DFT results

PBEsol on HSE06 geometries gives a regular C-C bond with added NH (charge 0; 0.1 Å into the 4H-SiC from the interface at the Si face (0001) of 4H-SiC; nearest its centre are N at 0.9 Å, C at 0.9 Å and H at 1.2 Å) in a stack of model 4 of a 4H-SiC slab with SiO2-covered polar surfaces (remark: atoms' shifts narrowly missed their lab check; one small model of the interface; a bond of the stack has broken; the named bond stays whole, and another breaks) an initial-state Si 2p binding energy shift due to the defect, for a single atom 4.0 Å from the defect centre of 0.07 eV and an initial-state Si 2p binding energy shift due to the defect, for a single atom 4.2 Å from the defect centre of 0.06 eV.
PBEsol on HSE06 geometries gives an O vacancy (charge +2; 5.7 Å into the amorphous SiO2 from the interface; nearest its centre are Si at 1.6 Å, O at 1.7 Å and O at 2.1 Å) in a stack of layer of (100)-oriented o-Hf0.5Zr0.5O2 with an amorphous SiO2 underlayer (remark: atoms' shifts narrowly missed their lab check; one small model of the interface; the alloy is an ordered stand-in; includes a wider rearrangement of the stack) an initial-state ΔBE(Si 2p) due to the defect (single atom, higher ΔBE of 2 site types 3.6 Å from defect center) of 0.65 eV, an initial-state O 1s binding energy shift due to the defect, for a single atom 3.7 Å from the defect centre of 0.36 eV and an initial-state Si 2p binding energy shift due to the defect, for a single atom 3.8 Å from the defect centre of 0.42 eV.
PBEsol on HSE06 geometries predicts that an O vacancy (charge 0; 0.6 Å into the amorphous SiO2 from the interface; nearest its centre are Si at 1.2 Å, Si at 1.3 Å and O at 2.3 Å) in a stack of SiO2 on Si0.75Ge0.25(110) strained to Si (remark: atoms' shifts narrowly missed their lab check; one small model of the interface) has an initial-state Si 2p binding energy shift due to the defect, for a single atom 1.2 Å from the defect centre of 0.09 eV, an initial-state Si 2p binding energy shift due to the defect, for a single atom 1.3 Å from the defect centre of -0.34 eV, a defect-induced O 1s BE shift without final-state effects (one atom 2.3 Å from the defect center, lower signed value of the 2 site types there) of 0.09 eV, an initial-state ΔBE(O 1s) due to the defect (single atom, higher ΔBE of 2 site types 2.3 Å from defect center) of 0.16 eV, an initial-state O 1s binding energy shift due to the defect, for a single atom 2.5 Å from the defect centre of 0.00 eV and a defect-induced Si 2p BE shift without final-state effects (one atom 3.1 Å from the defect center, lower signed value of the 2 site types there) of 0.18 eV.
PBEsol on HSE06 geometries gives a Si dangling bond (backed by one Ge, one O and one Si) with P in place of the Si (charge 0; 0.5 Å into the Si0.5Ge0.5 from the Si0.5Ge0.5/SiO2 interface at the channel's upper face; nearest its centre are P at 0.0 Å, O at 1.7 Å and Si at 2.3 Å) in a stack of HfO2 with an interfacial layer of SiO2 on Si0.5Ge0.5(001) strained to match silicon (remark: atoms' shifts narrowly missed their lab check; one small model of the interface; the alloy is an ordered stand-in) an initial-state Si 2p binding energy shift due to the defect, for a single atom 3.6 Å from the defect centre of -0.05 eV, a mean initial-state Si 2p core-level shift (CLS) in binding energy due to the defect for 2 atoms at 3.7 Å from its centre of 0.01 eV, an initial-state Si 2p binding energy shift due to the defect, for a single atom 3.8 Å from the defect centre of -0.03 eV, a mean initial-state O 1s core-level shift (CLS) in binding energy due to the defect for 2 atoms at 3.8 Å from its centre of -0.01 eV, an initial-state Ge 2p binding energy shift due to the defect, for a single atom 3.8 Å from the defect centre of 0.01 eV and a defect-induced Si 2p BE shift without final-state effects (one atom 3.9 Å from the defect center, lower signed value of the 2 site types there) of -0.04 eV.
PBEsol on HSE06 geometries gives an N vacancy (charge +1; 1.6 Å into the amorphous Si3N4 from the interface; nearest its centre are Si at 1.4 Å, Si at 1.5 Å and N at 2.4 Å) in a stack of Si3N4/Si(001) stack (remark: atoms' shifts narrowly missed their lab check; one small model of the interface) an initial-state Si 2p binding energy shift due to the defect, for a single atom 3.5 Å from the defect centre of 0.24 eV and an initial-state Si 2p binding energy shift due to the defect, for a single atom 3.7 Å from the defect centre of 0.10 eV.
PBEsol on HSE06 geometries predicts that an O vacancy (charge 0; 0.4 Å into the amorphous HfSiO4 from the interface; nearest its centre are Si at 1.3 Å, Hf at 1.6 Å and O at 2.1 Å) in a stack of HfSiO4 on Si(001) (remark: atoms' shifts narrowly missed their lab check; one small model of the interface) has an initial-state Si 2p binding energy shift due to the defect, for a single atom 1.3 Å from the defect centre of -0.61 eV, an initial-state Hf 4f binding energy shift due to the defect, for a single atom 1.6 Å from the defect centre of -0.09 eV, an initial-state O 1s binding energy shift due to the defect, for a single atom 2.1 Å from the defect centre of -0.33 eV, an initial-state O 1s binding energy shift due to the defect, for a single atom 2.7 Å from the defect centre of 0.15 eV, an initial-state O 1s binding energy shift due to the defect, for a single atom 2.8 Å from the defect centre of -0.26 eV and an initial-state O 1s binding energy shift due to the defect, for a single atom 2.9 Å from the defect centre of 0.14 eV.
PBEsol on HSE06 geometries predicts that a Si dangling bond (backed by three O) (charge 0; spin moment 1 μB; 3.3 Å into the amorphous SiO2 from the interface; nearest its centre are Si at 0.0 Å, O at 1.6 Å and O at 1.6 Å) in a stack of SiO2/Si(001) interface at a compressive biaxial strain of 1.5% (remark: atoms' shifts narrowly missed their lab check; one small model of the interface) has an initial-state Si 2p binding energy shift due to the defect, for a single atom 0.0 Å from the defect centre of 0.25 eV, a defect-induced O 1s BE shift without final-state effects (one atom 1.6 Å from the defect center, lower signed value of the 2 site types there) of 0.08 eV, a defect-induced ΔEB(O 1s) (initial state, averaged over 2 atoms 1.6 Å from the defect center, higher of 2 distinct values there) of 0.15 eV, a mean initial-state Si 2p core-level shift (CLS) in binding energy due to the defect for 2 atoms at 3.0 Å from its centre of 0.03 eV, an initial-state Si 2p binding energy shift due to the defect, for a single atom 3.1 Å from the defect centre of 0.02 eV and an initial-state O 1s binding energy shift due to the defect, for a single atom 3.2 Å from the defect centre of 0.08 eV.
PBEsol on HSE06 geometries predicts that a Si dangling bond (backed by two N and one O) with added O (charge -1; 0.1 Å into the amorphous Si3N4 from the interface; nearest its centre are O at 0.8 Å, Si at 0.8 Å and O at 2.0 Å) in a stack of SiO2 on Si3N4 (remark: atoms' shifts narrowly missed their lab check; one small model of the interface; a lower structure may be missing) has an initial-state Si 2p binding energy shift due to the defect, for a single atom 0.8 Å from the defect centre of 0.09 eV, an initial-state O 1s binding energy shift due to the defect, for a single atom 2.0 Å from the defect centre of -0.16 eV, an initial-state N 1s binding energy shift due to the defect, for a single atom 2.1 Å from the defect centre of -0.21 eV, an initial-state N 1s binding energy shift due to the defect, for a single atom 2.2 Å from the defect centre of -0.08 eV, an initial-state Si 2p binding energy shift due to the defect, for a single atom 2.2 Å from the defect centre of -0.90 eV and an initial-state O 1s binding energy shift due to the defect, for a single atom 2.7 Å from the defect centre of -0.53 eV.
PBEsol on HSE06 geometries predicts that an O vacancy with added F (charge 0; spin moment 1 μB; 2.1 Å into the amorphous Si4O5N2 from the interface; nearest its centre are Si at 0.5 Å, O at 1.4 Å and O at 1.5 Å) in a stack of Si4O5N2/Si(001) stack (remark: atoms' shifts narrowly missed their lab check; one small model of the interface) has an initial-state Si 2p binding energy shift due to the defect, for a single atom 3.2 Å from the defect centre of -0.03 eV, an initial-state Si 2p binding energy shift due to the defect, for a single atom 3.5 Å from the defect centre of -0.56 eV, an initial-state O 1s binding energy shift due to the defect, for a single atom 3.7 Å from the defect centre of 0.07 eV, an initial-state O 1s binding energy shift due to the defect, for a single atom 3.8 Å from the defect centre of -0.02 eV, an initial-state O 1s binding energy shift due to the defect, for a single atom 3.9 Å from the defect centre of -0.03 eV and an initial-state N 1s binding energy shift due to the defect, for a single atom 4.2 Å from the defect centre of 0.08 eV.